Simulation summary

1. surface reaction SiH2Cl2* → SiH2Cl* + Cl* over Si-terminated NbSi2(10-12) with a preadsorbed Cl density of 9.1 per nm², surface cell area 1.53 nm²: optB88-vdW//rev-vdW-DF2 (remark: the same calculation in rev-vdW-DF2 missed its lab check on clean surfaces' barriers; the layer has a lower arrangement that the search missed; the surface itself rearranges; counts from the reactant's rearranged layer; the top may be too high, as its layer is in a higher form than the reactant's; the search may have missed a lower arrangement of the layer; may include a further rebuilding of the surface; only an estimate, as no saddle converged; it binds differently on the clean surface) transition-state destabilization relative to the clean surface, both energies referenced to the gas (positive = less stable) 2.00 eV
2. the reaction (CH3)2NNH2* → N(CH3)2* + NH2* on Rh(111) precovered with 2.5 Me-amd per nm², 1.57 nm² cell, Me-amd: N,N'-dimethylacetamidinate: rev-vdW-DF2 (remark: this method missed its lab check on clean surfaces' barriers; the clean surface's cell may differ in width) transition-state destabilization relative to the clean surface, both energies referenced to the gas (positive = less stable) 0.69 eV